Simulation summary

compound, symmetry, case, theory, remark, result
an extra Na atom in amorphous Sc2O3, -, "charge +1, Fermi level at mid-gap, mean over cells' lowest sites", r2SCAN, not checked against measurements; a learned potential made the glass, dissolution energy relative to bulk Na -1.08 eV; solution energy relative to an isolated Na atom -2.16 eV
In₂O₃, "Ia-3, no. 206", "bixbyite (Ia-3), pulled along [111], other stress components allowed to relax", r2SCAN, not checked against measurements; earlier instabilities weren't tested, engineering strain corresponding to the ideal tensile strength 13.3 %